Computed values

Ta3W (space group Immm, No. 71), isolated Ru impurity by r2SCAN meta-GGA → solution energy of Ru on the W site -1.31 eV, enthalpy of solution of Ru substituting for W at the solubility limit 0.01 eV, misfit volume of substitutional ruthenium on the tungsten sublattice -3.1 Å³, binding energy E_bind of the Ru–vacancy pair (Ru on the W sublattice) 0.30 eV